Computed values

| compound | space group | theory | result |
|---|---|---|---|
| CoTa2F12 | P-1 | r2SCAN+U+rVV10 | effective mass of holes in a direction inclined at 9° to [1−10] 8.8 m_0 |
| Pd4GaBi5 | C2/m | r²SCAN | Bader partial charge averaged over Pd sites -0.52 e; Bader partial charge averaged over Ga sites 0.53 e; Bader partial charge averaged over Bi sites 0.31 e |